tetragonal NbSi4C5 (I-4m2, #119) was studied in r²SCAN, where its volume equals 11 Å³/atom.
Within PET-OMat-S (machine-learned potential), trigonal Pb6SSe4Te (P3m1, #156) is found to have a volume of 30 Å³/atom.
ZnIn2S2TeSe (P1) was studied in GGA-PBEsol, where its volume equals 27 Å³/atom.
Within r²SCAN, trigonal ZrFe5O3 (P31m, #157) is found to have a volume of 11 Å³/atom.